We ran r2SCAN on a Zn substitutional on Si (Zn_Si) in CaCo2GeSi (I4mm, no. 107) (1 in 5) and found that its substitutional energy is 1.7 eV.
We ran OFR2 on In substituting for W in hexagonal WC (P-6m2) (1 in 18) (remark: doubtful: it includes the strain energy of another functional's geometry) and found that its substitutional energy is 5.5 eV.
We ran r²SCAN+D3(BJ) on a Ti substitutional on Ca (Ti_Ca) (next to 12 Au and 2 Ca) in Au3BiCa2 (P6/mmm, no. 191) (1 in 12) (remark: doubtful: it includes the strain energy of another functional's geometry) and found that its substitutional energy is 2.0 eV.
We ran HSE06 on a H substitutional on O (H_O) (site 2 of 4) in CaO6Ru2Sr (Amm2, no. 38) (1 in 18) and found that its substitutional energy is 2.4 eV.
We ran MACE-MPA-0 (machine-learned potential) on an Y substitutional on La (Y_La) (site 2 of 2) in Ir2La6RhRu (R3, no. 146) (1 in 18) and found that its substitutional energy is 0.0 eV.
We ran r2SCAN on an In substitutional on Sn (In_Sn) in Mg7Sn (I4/mmm, no. 139) (1 in 9) and found that its substitutional energy is 0.1 eV.
When Mn substituting for Fe (site 1 of 4) in ScTi3Fe8 (R3m) (1 in 24) is calculated with r2SCAN (remark: doubtful), the substitutional energy is 0.2 eV.
When an Al substitutional on Zn (Al_Zn) (site 1 of 3) in Mg2O7Zn5 (Imm2, no. 44) (1 in 10) is calculated with r2SCAN (remark: doubtful), the substitutional energy is -2.5 eV.
When Ga substituting for Si (site 1 of 2) in Ti2SiMoC4 (P3m1) (1 in 6) is calculated with PBEsol, the substitutional energy is 0.8 eV.
When a Pt substitutional on Ir (Pt_Ir) (next to 4 Ir and 4 Ni) in Ir5La2Ni5 (Pmmm, no. 47) (1 in 10) is calculated with PET-OMat-S (machine-learned potential), the substitutional energy is -0.4 eV.
We ran WC on a Bi substitutional on As (Bi_As) in SC16 AsGa (Pa-3, no. 205) (1 in 16) (remark: doubtful: it includes the strain energy of another functional's geometry) and found that its substitutional energy is 0.8 eV.
We ran HSE06 on an O substitutional on C (O_C) (site 1 of 2) in C3P2Ti5 (R-3m, no. 166) (1 in 12) and found that its substitutional energy is -3.1 eV.
We ran MS0 on a Zn substitutional on Ga (Zn_Ga) in GaIn2P3 (Pmn21, no. 31) (1 in 4) (remark: doubtful: it includes the strain energy of another functional's geometry) and found that its substitutional energy is 1.1 eV.
When Zn substituting for Pt (next to 2 Al, 4 Pt, 4 Sc and 1 Si) in Sc2Pt4AlSi (Amm2) (1 in 24) is calculated with r2SCAN, the substitutional energy is 1.3 eV.
When Se substituting for Te in CuInSiTe4 (I-4) (1 in 20) is calculated with PBEsol, the substitutional energy is -0.4 eV.
When a Pt substitutional on Ag (Pt_Ag) in AgPd3Ti2 (P4mm, no. 99) (1 in 4) is calculated with LDA (remark: doubtful: it includes the strain energy of another functional's geometry), the substitutional energy is -1.4 eV.